Relaxed structures from a DFT study of InAlP2 (P-4m2) with C on 12.5% of the Al sites (1.4×10²¹ cm⁻³); ordered alloy, periodic array of neutral dopants, at the undoped r2SCAN lattice

They can include metastable forms, forms that only their symmetry keeps from distorting, and reference structures, such as a clean host or a free molecule. Many lattices were held, and may come from another functional.

A doped cell (7 Al, 1 C, 8 In and 16 P atoms, net moment 1 μB), relaxed in r2SCAN on the undoped crystal's lattice:
32
Lattice="0 8.0328 5.6938 8.0328 0 -5.6938 0 8.0328 -5.6938" pbc="T T T"
Al 6.064 6.038 -8.537
P 6.002 8.065 -7.212
In 8.014 0.063 -5.648
In 8.014 3.954 -5.648
In 3.957 8.059 -5.62
In 3.957 12.023 -5.62
P 0.046 5.996 -4.196
P 4.049 6.003 -4.151
P 4.049 14.079 -4.151
P 3.973 2.008 -4.106
P 0 10.041 -4.088
P 8.001 10.041 -4.101
P 3.841 10.041 -3.868
Al 6.029 2.008 -2.9
Al 2.044 6.141 -2.9
Al 2.044 13.941 -2.9
Al 1.986 2.008 -2.805
Al 6.064 6.011 -2.843
Al 6.003 10.041 -2.777
C 2.572 10.041 -2.504
P 2.126 8.397 -1.703
P 2.126 11.684 -1.703
P 6.002 3.984 -1.518
P 1.992 4.093 -1.539
P 6.035 8.009 -1.549
P 6.035 12.073 -1.549
In 0.058 8.132 -0.069
In 0.058 11.95 -0.069
In 4.031 8.072 -0.003
In 4.031 12.01 -0.003
P 0.046 6.054 1.498
P 1.992 7.956 4.155

A doped cell (Al7In8CP16, net moment 0.9 μB), relaxed in r2SCAN on the undoped crystal's lattice:
{"group": "I-42m", "cell": {"a": 11.36, "c": 11.388}, "sites": [["Al", "2b", 0, 0, 0.5], ["Al", "4c", 0, 0.5, 0], ["Al", "8i", 0.2434, 0.2434, 0.9973], ["C", "2a", 0, 0, 0], ["In", "16j", 0.001, 0.2438, 0.7548], ["P", "8i", 0.1067, 0.1067, 0.0977], ["P", "8i", 0.1282, 0.1282, 0.6117], ["P", "16j", 0.1242, 0.3732, 0.3837]]}
